According to PBEsol ΔSCF on HSE06 geometries, a Hf atom (bonded to 5 O at 2.05 to 2.23 Å and 1 Si at 2.75 Å; 2.0 Å from the defect's centre; 1.2 Å into the monoclinic HfO2 from the interface) at an O vacancy (charge -1; spin moment 1 μB; 0.5 Å into the monoclinic HfO2 from the interface) in a stack of m-HfO$_2$(001) on a-SiO$_2$ (remark: atoms' shifts narrowly missed their lab check; one small model of the interface; the frozen core made Hf's shifts 21% too large in test molecules) has an initial-state contribution to the Hf 4f core-level shift relative to the average line inside defect-free monoclinic HfO$_2$ of -0.69 eV and a total minus initial-state Hf 4f binding-energy shift, both referenced to the average inside monoclinic HfO$_2$ without the defect of -0.50 eV.
According to PBEsol ΔSCF on HSE06 geometries, a Hf atom (bonded to 5 O at 2.03 to 2.31 Å; 2.1 Å from the defect's centre; 2.8 Å into the amorphous HfO2 from the interface) at an O vacancy (charge -1; spin moment 1 μB; 1.7 Å into the amorphous HfO2 from the interface) in a stack of all-amorphous HfO$_2$-on-Al$_2$O$_3$ stack (remark: atoms' shifts narrowly missed their lab check; one small model of the interface; includes a wider rearrangement of the stack; the frozen core made Hf's shifts 21% too large in test molecules) has a Hf 4f initial-state shift referenced to the same atom without the defect of -0.65 eV and a final-state (screening) contribution to the Hf 4f binding energy shift relative to the same atom in the defect-free structure of -0.65 eV.